First-principles data

PdIr5Mo2 (Amm2) / r2SCAN meta-GGA / volume: 14.4 Å³/atom
SnSc2P (Cmcm) / r2SCAN meta-GGA / ΔHf: -1.12 eV per atom
PbB2O3F2 (P31m) / r2SCAN meta-GGA / B/G ratio: 1.27 / compressional wave velocity: 4.94 km/s / transverse sound velocity: 3.06 km/s / Debye sound velocity vD: 3.38 km/s / Debye temperature: 460 K / κL,min: 1.3 W m⁻¹ K⁻¹
CuAl5Se8 (C2) / r2SCAN meta-GGA / Cu 3d orbital occupancy per atom: 9.8 / mean energy of the filled copper 3d states measured from the valence band edge: -1.09 eV / Al 3p orbital occupancy per atom: 1.6 / Se 4p orbital occupancy per atom: 4.6 / mean energy of the filled selenium 4p states measured from the valence band edge: -3.31 eV
C18H14BrNO (P21) / r2SCAN+rVV10 / mh* along a: 0.66 m_e
GaZnMg3 (C2/m) / r2SCAN meta-GGA / interband imaginary permittivity ε″ at 3 eV: 8.3 / interband imaginary permittivity ε″ at 5 eV: 1.8
AlLiF4 (P21/c) / r2SCAN meta-GGA / minimum Al–F interatomic distance: 1.75 Å / minimum Li–F interatomic distance: 1.98 Å
TiPbKCl6 (Cc) / r2SCAN+U+rVV10 / minimum Ti–Cl interatomic distance: 2.37 Å / minimum Pb–Cl interatomic distance: 2.80 Å / minimum K–Cl interatomic distance: 3.06 Å
IrCoNb (P63/mmc) / r2SCAN meta-GGA (remark: metallic, and in good metals electrons carry most of the heat) / B/G ratio: 2.16 / compressional wave velocity: 5.56 km/s / transverse sound velocity: 2.97 km/s / Debye sound velocity vD: 3.32 km/s / Debye temperature: 410 K / κL,min: 1.1 W m⁻¹ K⁻¹
GdLa2B10O19 (C2) / r2SCAN meta-GGA / effective density of states for holes at T = 300 K: 8.8e+20 cm⁻³
C8H12Cl2CuN6 (P21/c) / r2SCAN+rVV10 / C44: 7.2 GPa / C55: 7.9 GPa / C66: 13.3 GPa / C15: 0.4 GPa / C25: -1.2 GPa / C35: -1.8 GPa
AgPt3Ca4 (R-3m) / r2SCAN meta-GGA / calculated Eg: 0.00 eV